When orthorhombic GaO3Pr is calculated with r2SCAN meta-GGA, the electrons per atom (filled shells, O 2p) is 4.9 and the band centre from the valence band top (filled shells, O 2p) is -1.72 eV.